Simulation summary

Q: What does PET-OMAD-S (machine-learned potential) give for In2AlAs2Sb (space group Cm)?
A: The elastic Debye temperature θD is 240.1 K.

Q: What does DFT-PBEsol give for Ti3Nb2C4 (space group C2/m)?
A: The elastic Debye temperature θD is 721.2 K.

Q: What does DFT-PBEsol give for monoclinic ScIrGa2 intermetallic (space group P21/m, monoclinic)?
A: The elastic Debye temperature θD is 252.5 K.

Q: What does PET-OMat-S (machine-learned potential) give for Ca4FeMn2C5 (space group C2/m)?
A: The elastic Debye temperature θD is 413.0 K.

Task: estimate the PET-OMat-S (machine-learned potential) result for Co2PdPt (space group P-1).
Answer: elastic Debye temperature θD 319.7 K

Task: estimate the DFT-PBEsol result for orthorhombic Au2ZnAl2 intermetallic (space group Pmmn, orthorhombic).
Answer: elastic Debye temperature θD 242.7 K

Q: What does DFT-PBEsol give for NbW2Mo (space group Immm)?
A: The elastic Debye temperature θD is 389.4 K.

Task: estimate the DFT-PBEsol result for tetragonal Al2SiSe (space group I-42d, tetragonal).
Answer: elastic Debye temperature θD 383.6 K

Task: estimate the DFT-PBEsol result for tetragonal hafnium gallium silicide (Hf4GaSi) (space group I422, tetragonal).
Answer: elastic Debye temperature θD 328.2 K

Task: estimate the SevenNet-0 (machine-learned potential) result for BeMgGe2N4 (space group Ama2).
Answer: elastic Debye temperature θD 668.4 K

Q: What does DFT-PBEsol give for monoclinic Mg6STe5 (space group C2/m, monoclinic)?
A: The elastic Debye temperature θD is 312.0 K.

Q: What does DFT-PBEsol give for trigonal francium rubidium bromide (FrRb2Br3) (space group P-3m1, trigonal)?
A: The elastic Debye temperature θD is 117.7 K.

Q: What does DFT-PBEsol give for monoclinic scandium tantalum niobium carbide (Sc3Ta2NbC6) (space group C2/m, monoclinic)?
A: The elastic Debye temperature θD is 691.5 K.

Task: estimate the PET-OMat-S (machine-learned potential) result for monoclinic ordered In0.2Al0.8P0.4As0.6 (space group Cm, monoclinic).
Answer: elastic Debye temperature θD 379.1 K

Q: What does PET-OMat-S (machine-learned potential) give for monoclinic niobium chromium carbide (Nb2Cr3C2) (space group C2/m, monoclinic)?
A: The elastic Debye temperature θD is 570.1 K.

Q: What does PET-OMat-S (machine-learned potential) give for PbGe5Se6 (space group P-62m)?
A: The elastic Debye temperature θD is 195.7 K.